First-principles data

| Formula | Case | Theory | Remark | Result |
|---|---|---|---|---|
| an extra Sn atom in amorphous silicon oxycarbide with 9% C and no H | mean over cells' lowest sites | r²SCAN | not checked against measurements; the glass is a bond-switching model | (2+/0) transition level above the valence band 2.05 eV |
| third intermediate of the wet etch of SiO2 by aqueous OH⁻, for cleavage of the Si-O bond of the cluster SiF3-OSiH3 | 6 further explicit waters, etchant at 1 mol/L, associative path; at this point: adduct | B3LYP-D4/C-PCM | - | r(Si–O_leaving) 1.807 Å |